DFT results

Task: estimate the harmonic phonons (r2SCAN+U, with PBEsol+U's Born charges) result for Li₂Co₃O₆ (C2/m, #12) (element: Li).
Answer: r2SCAN+U rms vibrational amplitude of Li per Cartesian direction at 0 K 0.0917 Å and r2SCAN+U rms vibrational amplitude of Li per Cartesian direction at 298 K 0.126 Å